Calculated properties

C4H4O2N2 (P2_1/c, no. 14) | r2SCAN+rVV10 | electrons per atom (filled shells, N 2p) 2.2 | band centre from the valence band top (filled shells, N 2p) -7.25 eV
PaIBr (C2/m, no. 12) | r2SCAN+rVV10 | hole mass (along c) 1.9 m_e | hole mass (along b) 2.3 m_e | hole mass (normal to the bc plane) 4.2 m_e
TmAlGe (Cmcm, no. 63) | r2SCAN (remark: metallic, and in good metals electrons carry most of the heat) | bulk over shear modulus 1.45 | longitudinal sound speed 4.82 km/s | transverse sound speed 2.89 km/s | mean sound speed 3.20 km/s | Debye temperature 354 K | minimum lattice thermal conductivity 0.82 W/(m K)
Ca2PtZn (Amm2, no. 38) | r2SCAN | mean Bader basin volume (Ca) 15.5 Å³ | mean Bader basin volume (Pt) 38.1 Å³ | mean Bader basin volume (Zn) 28.4 Å³